Simulation summary

r2SCAN+rVV10 predicts that C3H8S2 (P21/c) has a hole mass (at 12° from [10−1]) of 1.7 m_e, a hole mass (at 4° from [101]) of 4.7 m_e and a hole mass (along b) of 14 m_e.